Computed values

crystal, symmetry, system, method, remark, result
Mg2InN, -, "(11-20) thin film, about 8 Å thick (on the ordered crystal's own axes)", DFT-PBEsol, doubtful, "near-Fermi-level density of states (DOS, window half-width ≈ 0.2 eV) 0.285 states/eV per atom"
SrCa5Ga4P8, C2, -, hybrid DFT (HSE06), -, cell volume per atom 23 Å3/atom
Ag3CuCo2Sn2, R-3m, -, DFT-PBEsol, doubtful, spin polarization P close to the Fermi level -19.91 %; largest on-site spin moment 0.326 μ_B
MgVO3, Cmcm, "Sb substituting for Mg, 1 in 6", WC, doubtful: it includes the strain energy of another functional's geometry, energy of substitution 5.9 eV
NbWTi2O8, Cmm2, "neutral Nb-on-Ti antisite (site 2 of 2), 24-atom cell, from the pure elements", r²SCAN-L, doubtful: it includes the strain energy of another functional's geometry, formation energy 1.4 eV
RbGeF2Cl, P21/m, "(0 1 0) facet, 15.0 Å film", vdW-DF-C09, doubtful: it includes the strain energy of another functional's geometry, E_surf 0.3 J/m²
Co3GaAl2, P4/mmm, "(1 1 0) facet, 4.0 Å film", MACE-MPA-0 (machine-learned potential), -, E_surf 2.0 J/m²
Ag2SiS3, Cmc21, "(1 0 0) facet, 5.7 Å film", hybrid DFT (HSE06), -, ionization potential (IP) 6.4 eV